ωB97M-V/SMD//B3LYP-D4 with no outer waters run on aqueous [Si(OH)3(H2O)2]⁺, trigonal bipyramidal, singlet finished: minimum Si–OH Wiberg bond order = 0.75, largest Si–hydroxide Wiberg bond order = 0.76, WBI_min(Si–OH2) = 0.38, highest Wiberg bond index (WBI) between Si and a coordinated water molecule = 0.39